Computed values

Compound; Symmetry; observed; Method; Calculated band gap [eV]
Bi2Cs6Pt; R-3m; -; HSE06; 0.00
SO2; Aea2; -; optB86b-vdW; 2.54
GaLaN2; P2_12_12_1; -; HSE06; 3.17
Ba2NaO12SrTa2Ti2; P-4m2; -; r2SCAN; 0.00
lithium indium telluride; P-4m2; LiInTe2 (chalcopyrite, I-42d): band gap = 1.46 eV; GW (G0W0@r2SCAN); 2.13
BaCdO6Ti2; Fm-3m; -; HSE06; 1.87
La3GaO6; Cmc21; -; HSE06; 5.48
Al2MgSc; P3m1; -; r2SCAN+rVV10; 0.00
CsNaGd2S4; R-3m; -; r2SCAN+rVV10; 2.52
AuBa2P; Pmc2_1; -; r2SCAN+rVV10; 0.00
Al7Cs2Sb5; P-4m2; -; HSE06; 0.00
O3SbY; Pnma; -; r2SCAN+rVV10; 2.74